We ran RPBE on a dangling bond on an N atom bonded to two Ga atoms and one Al atom close to the Al0.25Ga0.75N(0001)/Al2O3 interface (1.1 Å into the Al0.25Ga0.75N from interface 2, the N face, (000-1), of Al0.25Ga0.75N against Al2O3, total charge 0, reaction: N• + H2 → N-H + H) (remark: one path at one site in one model; not checked against measurements) and found that its energy of the final state relative to the neutral dangling bond alone and H2 in the gas is 0.66 eV and its reaction energy from separated reactants to separated products is 0.03 eV.
We ran r2SCAN on a C dangling bond (backed by three Si) near the interface of SiO2 on the polar faces of 4H-SiC (model 4) (0.8 Å into the 4H-SiC from interface 2, the C face, (000-1), of 4H-SiC against SiO2, total charge 0, reaction: C• + H2 → C-H + H) (remark: one path at one site in one model; the products have a lower arrangement; the same calculation in HSE06 missed its lab check) and found that its energy of the final state relative to the neutral dangling bond alone and H2 in the gas is 0.55 eV.
We ran LC-ωPBE on an N(Si)2 dangling-bond defect near the interfaces of Si3N4 with the polar faces of GaN (1.8 Å into the amorphous Si3N4 from interface 2, the N face, (000-1), of GaN against Si3N4, total charge 0, reaction: among the atoms of N• + H2, a step that breaks N-H and N-H and forms N-H) (remark: one path at one site in one model; an end point may not be fully relaxed; the products have a lower arrangement; not checked against measurements) and found that its energy of the final state relative to the neutral dangling bond alone and H2 in the gas is -0.03 eV.
When an N(Si)2 dangling-bond defect near the interfaces of Si3N4 with the polar faces of Al0.25Ga0.75N (5.5 Å into the amorphous Si3N4 from interface 1, the metal face, (0001), of Al0.25Ga0.75N against Si3N4, total charge 0, reaction: N• + H2 → N-H + H) is calculated with HSE06 (remark: one path at one site in one model; an end point may not be fully relaxed; the path dips below its end; not checked against measurements), the energy of the final state relative to the neutral dangling bond alone and H2 in the gas is 0.01 eV.
We ran LC-ωPBE on a Si dangling bond (backed by three O) near the interface of SiO2 on Si(001) (model 2) (2.6 Å into the amorphous SiO2 from interface 1, total charge 0, reaction: Si• + H2 → Si-H + H) (remark: one path at one site in one model; the products have a lower arrangement; the same calculation in HSE06 missed its lab check) and found that its energy of the final state relative to the neutral dangling bond alone and H2 in the gas is 0.38 eV.